Computed values

With optB88-vdW//r²SCAN+rVV10, we obtain for the reaction Hf(NMe2)4 → Hf(NMe2)3* + NMe2* (Hf(NMe2)4 = tetrakis(dimethylamido)hafnium) at a full inhibitor layer of acetone (bound by acetone → C3H5O* + ½ H2; 4.7 per nm²), less one molecule per cell, on pristine W(110) (supercell area of 1.48 nm²) (remark: not checked against measurements; from a constrained structure, not a true saddle) a transition-state energy relative to the separated reactants of -0.01 eV, a reaction barrier from the adsorbed state of 1.09 eV and an inhibitor-induced shift in transition-state energy (inhibited minus uninhibited surface, each at its best site) of 2.95 eV.
With transition-state theory on r²SCAN+rVV10, we obtain for the reaction Hf(NMe2)4 → Hf(NMe2)3* + NMe2* (Hf(NMe2)4 = tetrakis(dimethylamido)hafnium) on pristine Ru(10-10) (A = 0.92 nm², P = 10 Pa) (remark: this method missed its lab check on sticking probabilities; crowded by its periodic images; its electronic state is in doubt; r2SCAN+rVV10's magnetism here may be an artefact; the product can fall back, so it assumes a further step that takes 1 s; with estimated vibrations) a log10 of the net rate per site in s⁻¹ at 150 °C, ignoring competing reactions of 0.2, a log10 of the net rate per site in s⁻¹ at 250 °C, ignoring competing reactions of 0.2, a log10 of the net rate per site in s⁻¹ at 350 °C, ignoring competing reactions of 0.1 and a log10 of the net rate per site in s⁻¹ at 450 °C, ignoring competing reactions of 0.1.
With transition-state theory on rev-vdW-DF2//r²SCAN+rVV10, we obtain for the reaction C11H19O2* + H2O → Hthd + OH* at a full inhibitor layer of 2,2,6,6-tetramethyl-3,5-heptanedione (enol) (bound by Hthd + OH* → C11H19O2* + H2O; 1.7 per nm²) on a-HfO2 with an OH site density of 6.7 sites/nm² (A = 1.19 nm², P = 10 Pa) (remark: r2SCAN+rVV10 missed its lab check on layers' densities and losses; crowded by its periodic images; one patch of a glass that a learned potential made) an Arrhenius activation energy E_a with the adsorbed state as initial state, T = 250 °C of 1.84 eV, a log k (base 10, k in s⁻¹) for the surface reaction from the adsorbed state at 250 °C of -4.6, a common logarithm of the rate coefficient for the reverse process (per second) at 250 °C of 12.3 and a lg of the reactive collision probability at the surface at 250 °C of -12.6.
Calculations on the reaction MoO2Cl2 → MoO2Cl* + Cl* at a full inhibitor layer of aniline (bound by aniline → C6H6N* + ½ H2; 3.7 per nm²), less one molecule per cell, on pristine Cu(110) (supercell area of 1.08 nm²) with optB88-vdW//r²SCAN+rVV10 (remark: not checked against measurements) yield a reaction energy to the adsorbed products, relative to the separated reactants of -2.51 eV.
With optB88-vdW//r²SCAN+rVV10, we obtain for the reaction O-H* + MoO2(acac)2 → O-MoO2(acac)* + Hacac (MoO2(acac)2 = bis(acetylacetonato)dioxomolybdenum) on TiN(111), with a full layer of O in the places of the next N, and H on one O in three (1.62 nm² cell) (remark: not checked against measurements; a structure isn't fully relaxed; other bonds change too) a reaction energy to the adsorbed products, relative to the separated reactants of -1.37 eV and an energy required to desorb the gaseous product of 1.26 eV.
Calculations on the reaction O-H* + HfCp(NMe2)3 → O-Hf(C5H5)(NMe2)2* + HNMe2 (HfCp(NMe2)3 = (cyclopentadienyl)tris(dimethylamido)hafnium) on wurtzite CoO(0001) with 5.7 bridging OH per nm² (a model of cobalt's native oxide) (1.40 nm² cell, gas at 10 Pa) with transition-state theory on rev-vdW-DF2//r²SCAN+rVV10 (remark: this method missed its lab check on sticking probabilities; an upper limit; includes a rearrangement of the surface; no saddle was found; this method nearly closes the oxide's gap) yield a log10 of the net rate per site in s⁻¹ at 150 °C, ignoring competing reactions of 4.1, a log10 of the net rate per site in s⁻¹ at 250 °C, ignoring competing reactions of 4.1, a log10 of the net rate per site in s⁻¹ at 350 °C, ignoring competing reactions of 4.0 and a log10 of the net rate per site in s⁻¹ at 450 °C, ignoring competing reactions of 4.0.
With transition-state theory on r²SCAN+rVV10 (no better than guessing on published processes), we obtain for the initial uptake of bis(ethylbenzene)molybdenum with no inhibitor on bare Mo(110) against bare a-HfO2 (p_precursor = 10 Pa) (remark: this method missed its lab check on sticking probabilities; first steps on ideal surfaces, not a film's selectivity; one patch of a glass that a learned potential made; this approach missed its lab check on selectivity; uptake on Mo(110) may be too high; uptake on bare HfO2 is rough) a log10 of the uptake rate on Mo(110) over that on bare HfO2 at 250 °C of 8.3 and a log10 of the uptake rate on Mo(110) over that on bare HfO2 at 350 °C of 8.0.
With transition-state theory on r²SCAN+rVV10, we obtain for the reaction Ru(tmm)(CO)3 → Ru(tmm)(CO)2* + CO (Ru(tmm)(CO)3 = tricarbonyl(trimethylenemethane)ruthenium) at a full inhibitor layer of phenol (bound by phenol → C6H5O* + H*; 1.7 per nm²), less one molecule per cell, on amorphous Si3N4 with 4.3 NH2 and 4.3 NH per nm² (1.16 nm² cell, gas at 10 Pa) (remark: not checked against measurements; its edge-sharing tetrahedra may be unusually reactive; one patch of a glass that a learned potential made; the slab has a lower form; with estimated vibrations) an Arrhenius activation energy for product desorption into the gas phase at 250 °C of 0.16 eV, a log10 of the pre-exponential of the product desorption step in s⁻¹ at 250 °C of 14.2 and a base-10 logarithm of the product desorption rate constant in s⁻¹ at 250 °C of 12.7.
With transition-state theory on ωB97M-V//r²SCAN+rVV10, we obtain for the reaction [C4H12NSi]* + Ru(cymene)(chd) → [C4H12NSi]Ru(cymene)* + chd (Ru(cymene)(chd) = (1,3-cyclohexadiene)(p-cymene)ruthenium) at a full inhibitor layer of bis(dimethylamino)dimethylsilane (bound by SiMe2(NMe2)2 + H* → SiC4H12N* + C2H7N; 0.7 per nm²) on methylated amorphous SiO2 as a model for SiOCH, with 2.8 Si–CH3 nm⁻² and 1.4 OH nm⁻² (A = 1.45 nm², P = 10 Pa) (remark: not checked against measurements; from a constrained structure, not a true saddle; one patch of a glass that a learned potential made; the products lie above the transition state; the slab may have a lower form; the top may be a constrained point on the way into the layer; with estimated vibrations) a log10 of the net rate per site in s⁻¹ at 150 °C, ignoring competing reactions of -22.1, a log10 of the net rate per site in s⁻¹ at 250 °C, ignoring competing reactions of -18.2 and a log10 of the net rate per site in s⁻¹ at 350 °C, ignoring competing reactions of -15.8.
Calculations on the reaction O-[C4H12NSi]* + HfCl4 → O-HfCl3* + [C4H12NSi]Cl at a full inhibitor layer of bis(dimethylamino)dimethylsilane (bound by SiMe2(NMe2)2 + H* → SiC4H12N* + C2H7N; 1.8 per nm²) on a-Al2O3 with an OH site density of 7.2 sites/nm² (A = 1.11 nm², P = 10 Pa) with transition-state theory on r²SCAN+rVV10 (remark: not checked against measurements; an unconfirmed saddle; one patch of a glass that a learned potential made; the separated products may be too high; the slab has a lower form; with estimated vibrations) yield a log10 of the net rate per site in s⁻¹ at 250 °C, ignoring competing reactions of -7.6 and a log10 of the net rate per site in s⁻¹ at 350 °C, ignoring competing reactions of -5.9.
Calculations on the reaction Ru(chd)(CO)3 → Ru(chd)(CO)2* + CO* (Ru(chd)(CO)3 = tricarbonyl(1,3-cyclohexadiene)ruthenium) on pristine Pt(111) (A = 1.07 nm², P = 10 Pa) with transition-state theory on rev-vdW-DF2//r²SCAN+rVV10 (remark: this method missed its lab check on sticking probabilities; a higher saddle may lie on the way; an unconfirmed saddle; from a constrained structure, not a true saddle; its electronic state is in doubt; the adsorbed molecule has a nearly broken bond) yield an Arrhenius activation energy E_a with the adsorbed state as initial state, T = 250 °C of 0.12 eV and a log k (base 10, k in s⁻¹) for the surface reaction from the adsorbed state at 250 °C of 11.7.
Calculations on bis(cyclopentadienyl)ruthenium adsorbed on hydroxylated wurtzite ZnO(0001), with 5.6 bridging OH per nm² (1.08 nm² cell) with transition-state theory on rev-vdW-DF2//r²SCAN+rVV10 (remark: not checked against measurements; the polar slab has an unscreened field) yield an Arrhenius activation energy for molecular desorption (250 °C) of 0.47 eV, a log10 of the molecular desorption rate constant in s⁻¹ at 150 °C of 10.5, a log10 of the molecular desorption rate constant in s⁻¹ at 250 °C of 11.6, a log10 of the molecular desorption rate constant in s⁻¹ at 350 °C of 12.3 and a log10 of the molecular desorption rate constant in s⁻¹ at 450 °C of 12.8.
Calculations on the reaction RuO(μ-O)2* + H2 → RuH(OH)(μ-O)2* on Si(100)-(2×1), with one H on each dimer atom, carrying the product of RuO4 → RuO3* + O* (with further changes of bonds, opening one of the surface's Si-Si bonds, with one of its O inserted into a bond of the surface) (A = 1.18 nm², P = 10 Pa) with transition-state theory on HSE06-D3(BJ)//r²SCAN+rVV10 (remark: not checked against measurements; its electronic state is in doubt; the precursor's own reaction is doubtful; the reference surface relaxed to a lower form; the surface rearranged as it relaxed) yield an Arrhenius activation energy E_a with the adsorbed state as initial state, T = 250 °C of 0.14 eV and a log10(r_fwd / s⁻¹) per site at 250 °C, reverse reaction neglected of 2.8.
With rev-vdW-DF2//r²SCAN+rVV10, we obtain for the reaction O-H* + Ru(EtCp)2 → O-Ru(EtCp)* + EtCpH (Ru(EtCp)2 = bis(ethylcyclopentadienyl)ruthenium) at a full inhibitor layer of aniline (bound by aniline + OH* → C6H6N* + H2O; 4.3 per nm²), less one molecule per cell, on a-InGaZnO4 with an OH site density of 6.9 sites/nm² (supercell area of 1.16 nm²) (remark: not checked against measurements; a spectator ligand has slipped on or left its metal; from a constrained structure, not a true saddle; one patch of a glass that a learned potential made; the slab has a lower form) a transition-state energy relative to the separated reactants of 2.68 eV and an inhibitor-induced shift in transition-state energy (inhibited minus uninhibited surface, each at its best site) of 1.96 eV.
With transition-state theory on optB88-vdW//r²SCAN+rVV10, we obtain for the reaction Hf(NEtMe)4 → Hf(NEtMe)3* + NEtMe* (Hf(NEtMe)4 = tetrakis(ethylmethylamido)hafnium) on (110)-oriented Mo with a (2×1) superstructure of O in threefold hollows (one O per two surface Mo atoms) (A = 1.12 nm², P = 10 Pa) (remark: r2SCAN+rVV10 missed its lab check on sticking probabilities; a lower path may exist; crowded by its periodic images) a log k (base 10, k in s⁻¹) for the surface reaction from the adsorbed state at 250 °C of 10.0.
Calculations on the reaction Ru(EtCp)2 → C14H17Ru* + H* (by C-H scission; Ru(EtCp)2 = bis(ethylcyclopentadienyl)ruthenium) at a full inhibitor layer of butylphosphonic acid (bound by BuPO3H2 + OH* → PC4H10O3* + H2O; 3.8 per nm²) on model Ru native oxide: disordered RuO2 overlayer on Ru(0001), 3.8 OH per nm² (A = 1.57 nm², P = 10 Pa) with transition-state theory on rev-vdW-DF2//r²SCAN+rVV10 (remark: not checked against measurements; its electronic state is in doubt; one patch of a glass that a learned potential made; the product can fall back, so it assumes a further step that takes 1 s; with estimated vibrations) yield a log10 of the net rate per site in s⁻¹ at 150 °C, ignoring competing reactions of -37.8, a log10 of the net rate per site in s⁻¹ at 250 °C, ignoring competing reactions of -33.4 and a log10 of the net rate per site in s⁻¹ at 350 °C, ignoring competing reactions of -30.3.